Calculated properties

Calculations on N on O's site near the interface of amorphous HfO2 on amorphous In3GaZn2O8 (2.6 Å into the amorphous In3GaZn2O8 from interface 1) with TASK (remark: one site in one model; the glass itself may hold the carrier; includes a wider rearrangement of the stack; its depth differs with its charge; the same calculation in HSE06 missed its lab check) yield a thermodynamic transition level ε(+5/+4) relative to the valence band maximum of amorphous In3GaZn2O8 of 0.75 eV and a thermodynamic transition level ε(+4/-1) relative to the valence band maximum of amorphous In3GaZn2O8 of 0.78 eV.
Calculations on oxygen interstitial close to the amorphous Al2O3/amorphous In3GaZn2O8 interface (2.4 Å into the amorphous In3GaZn2O8 from interface 1, bonded to 2 Ga + 1 O at charge +2, bonded to 2 Ga + 1 Zn at charge -2) with DFT (r2SCAN) (remark: one site in one model; the glass itself may hold the carrier; the defect moves or rebonds away from this site; not converged with the cell's size; its depth differs with its charge; the same calculation in HSE06 missed its lab check) yield a thermodynamic transition level ε(0/-2) relative to the valence band maximum of amorphous In3GaZn2O8 of 0.55 eV.